First-principles data

| crystal | symmetry | case | theory | result |
|---|---|---|---|---|
| Li3Ba2TaN4 | C2/c | (001) surface, 19.2 Å film | HSE06 | mean NN distance 2.115 Å; slab thickness d between the centres of the outermost atoms 18.01 Å; minimum distance between any two atoms 1.853 Å |
| tetragonal ThPd₂Ge₂ | No. 139 | (100) surface plane, d_slab = 4.3 Å | r2SCAN | mean NN distance 2.603 Å; slab thickness d between the centres of the outermost atoms 2.789 Å; minimum distance between any two atoms 2.515 Å |
| rhombohedral Mg₃TiRh₄ | No. 166 | (101̄0) surface plane, d_slab = 5.0 Å | r2SCAN | mean NN distance 2.508 Å; slab thickness d between the centres of the outermost atoms 4.049 Å; minimum distance between any two atoms 2.295 Å |
| BaRhCu₂ | - | thin film exposing the (112̄0) face, ca. 8 Å thick, in the ordered crystal's own setting, outermost Cu sites occupied by Ni | PBEsol | mean NN distance 2.534 Å; thickness between the outermost atoms 6.683 Å; separation between a replacement atom and the closest atom in the rest of the thin film 2.359 Å |
| rhombohedral In₃GaPSb₃ | No. 160 | (112̄0) surface plane, d_slab = 6.6 Å | r2SCAN | mean NN distance 2.657 Å; slab thickness d between the centres of the outermost atoms 5.237 Å; minimum distance between any two atoms 2.520 Å |
| hexagonal Y₂Pt₃Cu | No. 194 | (101̄0) surface plane, d_slab = 4.7 Å | r2SCAN | mean NN distance 2.715 Å; slab thickness d between the centres of the outermost atoms 3.617 Å; minimum distance between any two atoms 2.552 Å |
| orthorhombic Ca₇Pd₂Au₂ | No. 44 | (010) surface plane, d_slab = 22.9 Å | r2SCAN | mean NN distance 2.954 Å; slab thickness d between the centres of the outermost atoms 21.61 Å; minimum distance between any two atoms 2.792 Å |
| trigonal MoAlN₂ | No. 156 | (112̄0) surface plane, d_slab = 7.5 Å | r2SCAN | mean NN distance 1.875 Å; slab thickness d between the centres of the outermost atoms 6.097 Å; minimum distance between any two atoms 1.808 Å |
| tetragonal SrZn₂GeSi | No. 107 | (100) surface plane, d_slab = 8.7 Å | r2SCAN | mean NN distance 2.627 Å; slab thickness d between the centres of the outermost atoms 6.623 Å; minimum distance between any two atoms 2.414 Å |
| monoclinic Ag₅Cu | No. 8 | (010) surface plane, d_slab = 4.2 Å | r2SCAN | mean NN distance 2.698 Å; slab thickness d between the centres of the outermost atoms 2.869 Å; minimum distance between any two atoms 2.355 Å |
| rhombohedral NaYTl₂Cl₆ | No. 148 | (112̄0) surface plane, d_slab = 7.5 Å | HSE06 | mean NN distance 2.662 Å; slab thickness d between the centres of the outermost atoms 7.005 Å; minimum distance between any two atoms 2.513 Å |
| tetragonal MgZr₂Ti | No. 123 | (110) surface plane, d_slab = 8.5 Å | r2SCAN | mean NN distance 2.914 Å; slab thickness d between the centres of the outermost atoms 6.695 Å; minimum distance between any two atoms 2.811 Å |
| NaCl-type CeSb | - | (110) surface plane, d_slab = 11.1 Å | PBEsol | mean NN distance 3.095 Å; slab thickness d between the centres of the outermost atoms 8.942 Å; minimum distance between any two atoms 3.040 Å |
| Hg2ZnTe3 | I-4m2 | (100) surface, 6.7 Å film | HSE06 | mean NN distance 2.715 Å; slab thickness d between the centres of the outermost atoms 4.994 Å; minimum distance between any two atoms 2.617 Å |
| tetragonal Hf₃Zn₂ | No. 123 | (101) surface plane, d_slab = 12.7 Å | r2SCAN | mean NN distance 2.838 Å; slab thickness d between the centres of the outermost atoms 12.44 Å; minimum distance between any two atoms 2.764 Å |
| tetragonal LaSc₅Zn₄ | No. 123 | (110) surface plane, d_slab = 9.4 Å | r2SCAN | mean NN distance 2.867 Å; slab thickness d between the centres of the outermost atoms 7.190 Å; minimum distance between any two atoms 2.804 Å |